r²SCAN+U and HSE06 run on MgCoSnO₄ (Imma, #74) finished: static dielectric constant κ = 8.7
r²SCAN run on LiAl(CN₂)₂ (Pbcn, #60) finished: enthalpy of formation = -0.65 eV per atom
r²SCAN run on SrIrGe₃ (I4mm, #107) finished: superconducting transition temperature for μ* = 0.10 = 0.85 K, superconducting transition temperature for μ* = 0.16 = 0.15 K
r²SCAN run on LaIn₃S₆ (P2₁/m, #11) finished: vibrational contribution to the free energy at 50 K = 33 meV per atom, vibrational contribution to the free energy at 100 K = 29 meV per atom, vibrational contribution to the free energy at 200 K = 10 meV per atom, vibrational contribution to the free energy at 298 K = -19 meV per atom, vibrational contribution to the free energy at 600 K = -151 meV per atom, vibrational contribution to the free energy at 1000 K = -386 meV per atom
r²SCAN + spin-orbit coupling run on MgCdO2 (R-3m), holes finished: thermoelectric power at 300 K and a carrier density of 1e+18 cm⁻³ = 790 μV K⁻¹, thermoelectric power at 300 K and a carrier density of 1e+19 cm⁻³ = 592 μV K⁻¹, thermoelectric power at 300 K and a carrier density of 1e+20 cm⁻³ = 394 μV K⁻¹, thermoelectric power at 300 K and a carrier density of 1e+21 cm⁻³ = 200 μV K⁻¹
r²SCAN + spin-orbit coupling run on Y₂Si(PO₄)₂(P₂O₇) (P2₁2₁2, #18), n-type conduction finished: thermoelectric power at 300 K and a carrier density of 1e+18 cm⁻³ = -416 μV K⁻¹, thermoelectric power at 300 K and a carrier density of 1e+19 cm⁻³ = -225 μV K⁻¹, thermoelectric power at 300 K and a carrier density of 1e+20 cm⁻³ = -76 μV K⁻¹
r²SCAN run on Rb₂Si₄O₉ (P6₃/m, #176) finished: average on-site IFC (Rb) = 51 N/m, average on-site IFC (Si) = 682 N/m, average on-site IFC (O) = 360 N/m
r²SCAN run on YTa7O19 (P-6c2) finished: 298 K rms displacement ⟨u_c²⟩^(1/2) of yttrium atoms = 0.094 angstrom, rms displacement of Y perpendicular to c at 298 K = 0.074 angstrom, 298 K rms displacement ⟨u_c²⟩^(1/2) of tantalum atoms = 0.057 angstrom, rms displacement of Ta perpendicular to c at 298 K = 0.066 angstrom, 298 K rms displacement ⟨u_c²⟩^(1/2) of oxygen atoms = 0.083 angstrom, rms displacement of O perpendicular to c at 298 K = 0.083 angstrom
r²SCAN run on LuTa₇O₁₉ (P-6c2, #188), T/K = 300 finished: third-order force as a percentage of the second-order force for classical thermal displacements = 12, 4ph percentage of the scattering rate of heat-carrying modes = 17, tunnelling contribution as a percentage of thermal conductivity = 45
r²SCAN run on Ti2MnRh (P4/mmm) finished: ħω_max = 48 meV
r²SCAN run on LuAgSe₂ (P2₁2₁2₁, #19), T/K = 300 finished: phonon thermal conductivity (κ_ph) = 0.84 W m⁻¹ K⁻¹, κ_lat without phonon-isotope scattering = 0.84 W m⁻¹ K⁻¹, κ_L at 100 nm grain size = 0.65 W m⁻¹ K⁻¹, lattice thermal diffusivity (D_lat) = 0.50 mm²/s, ρc_v = 1.68 MJ/(m³ K), heat-capacity-weighted mean anharmonic linewidth relative to frequency (%) = 5.8
r²SCAN run on K₂SiO₂(NH₂)₂ (P2₁/c, #14) finished: highest polar longitudinal optical phonon frequency = 3517 1/cm
HSE06 + spin-orbit coupling run on ZrSe₅ (Cmcm, #63) finished: intrinsic σ/τ at 300 K = 0.18 ×10¹⁸ per Ω m s, intrinsic σ/τ at 600 K = 2.5 ×10¹⁸ per Ω m s, intrinsic σ/τ at 900 K = 6.9 ×10¹⁸ per Ω m s
r²SCAN run on BaTe₂ (I4/mcm, #140) finished: conduction band edge slope dE_c/dT at 300 K with fixed lattice parameters = -0.36 meV/K, zero-point shift ΔE_CBM excluding lattice expansion = -45 meV, fixed-lattice ΔE_CBM(300 K) = -124 meV
HSE06 + spin-orbit coupling run on SrCa(CO₃)₂ (Pmc2₁, #26), p-type conduction finished: thermoelectric power at 900 K and a carrier density of 1e+18 cm⁻³ = 824 μV K⁻¹, thermoelectric power at 900 K and a carrier density of 1e+19 cm⁻³ = 626 μV K⁻¹, thermoelectric power at 900 K and a carrier density of 1e+20 cm⁻³ = 427 μV K⁻¹, thermoelectric power at 900 K and a carrier density of 1e+21 cm⁻³ = 228 μV K⁻¹
r²SCAN run on Re₃As₇ (Im-3m, #229) finished: electron-phonon coupling strength = 1.31, Σλ_ν/λ for the three lowest phonon branches (ν = 1–3) = 11 %, critical temperature for superconductivity = 17 K, T_c (anisotropic) = 17 K, T_c^McMillan = 16 K, Allen–Dynes T_c = 17 K
r²SCAN and HSE06 run on ZnNiCr₄S₈ (F-43m, #216) (remark: signs depend on the cell's orientation) finished: piezoelectric matrix element d14 (strain-charge form) = 4.8 pC/N
r²SCAN run on pyrite-type MgSe₂, T/K = 600 finished: median mean free path of heat-carrying phonons = 17 nm, median group velocity of heat-carrying phonons = 2.0 km/s, median relaxation time of heat-carrying phonons = 8.7 ps
r²SCAN run on Nb2FePtSn2 (I-42d), at 300 K finished: third-order force as a percentage of the second-order force for classical thermal displacements = 12, 4ph percentage of the scattering rate of heat-carrying modes = 3, tunnelling contribution as a percentage of thermal conductivity = 2
r²SCAN+U run on CoGaAlO₄ (P4₁, #76), T/K = 600 finished: phonon thermal conductivity (κ_ph) = 12 W m⁻¹ K⁻¹, κ_lat without phonon-isotope scattering = 12 W m⁻¹ K⁻¹, κ_L at 100 nm grain size = 6.2 W m⁻¹ K⁻¹, lattice thermal diffusivity (D_lat) = 3.0 mm²/s, ρc_v = 3.85 MJ/(m³ K), heat-capacity-weighted mean anharmonic linewidth relative to frequency (%) = 2.1
r²SCAN run on MgTa₂O₆ (Pbcn, #60), T/K = 600 finished: phonon thermal conductivity (κ_ph) = 3.4 W m⁻¹ K⁻¹, κ_lat without phonon-isotope scattering = 3.5 W m⁻¹ K⁻¹, κ_L at 100 nm grain size = 2.8 W m⁻¹ K⁻¹, lattice thermal diffusivity (D_lat) = 1.0 mm²/s, ρc_v = 3.33 MJ/(m³ K), heat-capacity-weighted mean anharmonic linewidth relative to frequency (%) = 3.3
r²SCAN + spin-orbit coupling run on FeSi₄P₄ (P1, #1), n-type conduction (remark: The undoped crystal's own electrons and holes change the coefficient by 10 μV/K or more up to 10¹⁸ per cm³ at 900 K, and the second set's often at heavier doping and lower temperature too. Those values hang on the gap, and on giving electrons and holes the same relaxation time. r2SCAN usually makes a gap too narrow. HSE06 gives these bands a gap of 1.76 eV) finished: thermoelectric power at 900 K and a carrier density of 1e+18 cm⁻³ = -689 μV K⁻¹, thermoelectric power at 900 K and a carrier density of 1e+19 cm⁻³ = -507 μV K⁻¹, thermoelectric power at 900 K and a carrier density of 1e+20 cm⁻³ = -312 μV K⁻¹, thermoelectric power at 900 K and a carrier density of 1e+21 cm⁻³ = -142 μV K⁻¹
r²SCAN run on MgTiIrAl (F-43m, #216) (remark: signs depend on the cell's orientation) finished: ionic contribution to the electro-optic coefficient r41 = 0.03 pm/V
r²SCAN run on beta-TeO₃ finished: hole Fröhlich mass = 4.9 m_0, electron effective mass in the Fröhlich model = 0.53 m_0
r²SCAN run on LaAl₃(BO₃)₄ (R32, #155) finished: strongest IR peak position = 1370 1/cm, intensity of the strongest IR band = 3722 km/mol, IR intensity summed over all modes = 18442 km/mol, highest polar longitudinal optical phonon frequency = 1472 1/cm
r²SCAN+U run on Mg₂NiWO₆ (R3, #146) finished: first moment of the normalized magnesium partial phonon density of states = 325 1/cm, first moment of the normalized nickel partial phonon density of states = 213 1/cm, first moment of the normalized tungsten partial phonon density of states = 192 1/cm, first moment of the normalized oxygen partial phonon density of states = 465 1/cm
HSE06 + spin-orbit coupling run on Rb₄OBr₂ (I4/mmm, #139), p-type conduction finished: thermoelectric power at 600 K and a carrier density of 1e+18 cm⁻³ = 756 μV K⁻¹, thermoelectric power at 600 K and a carrier density of 1e+19 cm⁻³ = 558 μV K⁻¹, thermoelectric power at 600 K and a carrier density of 1e+20 cm⁻³ = 360 μV K⁻¹, thermoelectric power at 600 K and a carrier density of 1e+21 cm⁻³ = 162 μV K⁻¹
r²SCAN+rVV10 run on W₇MoSe₁₆ (P-6m2, #187) finished: dω/dP of the highest-frequency phonon = 2.1 cm-1/GPa, mode Grüneisen parameter of the highest-frequency phonon = 0.25, min. Grüneisen γ (modes ≥ 50 cm-1) = 0.1, bulk modulus B = 39 GPa
r²SCAN run on Al₂AsP (I-42d, #122) finished: % change in a per 1% change in cell volume = 0.34, per cent change in c-axis length for a unit-cell volume change of 1 per cent = 0.33
r²SCAN + spin-orbit coupling run on BaAlGeF (P4/nmm, #129) (remark: The undoped crystal's own electrons and holes change the coefficient by 10 μV/K or more up to 10²⁰ per cm³ at 300 K, up to 10²¹ at 600 K and up to 10²¹ at 900 K, and the second set's often at heavier doping and lower temperature too. Those values hang on the overlap, and on giving electrons and holes the same relaxation time. r2SCAN can close a real gap. HSE06 gives these bands no gap) finished: intrinsic σ/τ at 300 K = 39 ×10¹⁸ per Ω m s, intrinsic σ/τ at 600 K = 43 ×10¹⁸ per Ω m s, intrinsic σ/τ at 900 K = 48 ×10¹⁸ per Ω m s
HSE06 + spin-orbit coupling run on Na₂Sn(C₂O₄)₂ (C2/c, #15), p-type conduction finished: maximum S²σ/τ at 300 K = 14 ×10¹⁰ W/(m K² s), maximum S²σ/τ at 600 K = 16 ×10¹⁰ W/(m K² s), maximum S²σ/τ at 900 K = 14 ×10¹⁰ W/(m K² s)
HSE06 + spin-orbit coupling run on Cu₂InAlSe₃S (P1, #1) finished: intrinsic carrier concentration at 900 K = 2.4e+15 per cm³